According to PET-OMat-S (machine-learned potential), BaMg2Ag2Ga2 (space group R-3m) has an elastic stiffness coefficient c44 of 21.82 GPa, a Poisson's ratio (Voigt–Reuss–Hill average) of 0.308, a speed of sound (longitudinal, polycrystalline) of 3.555 km/s, a S-wave velocity of the polycrystalline material of 1.872 km/s and a Debye temperature Θ_D from the average sound velocity of 216.7 K. According to PET-MAD-S 1.6 (machine-learned potential), Fr2NiF4 (space group I4/mmm) has an elastic stiffness coefficient c44 of 5.56 GPa, a largest normal-mode wavenumber at the simulation cell's Brillouin-zone center of 569.9 1/cm, a Poisson's ratio (Voigt–Reuss–Hill average) of 0.366, a speed of sound (longitudinal, polycrystalline) of 2.311 km/s, a S-wave velocity of the polycrystalline material of 1.062 km/s and a Debye temperature Θ_D from the average sound velocity of 122.0 K. According to PBEsol, ilmenite-type ZnSiO3 (space group R-3) has an elastic stiffness coefficient c44 of 26.90 GPa and a Poisson's ratio (Voigt–Reuss–Hill average) of 0.351. According to PET-OMat-S (machine-learned potential), CoPt2Cu (space group I4/mmm) has an elastic stiffness coefficient c44 of 98.52 GPa, a Poisson's ratio (Voigt–Reuss–Hill average) of 0.321, a speed of sound (longitudinal, polycrystalline) of 4.321 km/s, a S-wave velocity of the polycrystalline material of 2.220 km/s and a Debye temperature Θ_D from the average sound velocity of 309.6 K.